- MgCd2S3 (Immm): DFT (PBEsol) formation energy -0.86 eV/atom
- LiCaZnF6 (P312), using the LiSrZnF6 cell parameters: DFT (PBEsol) (remark: doubtful: a missing or small moment may come from starting with too little spin, or none) calculated band gap 0.00 eV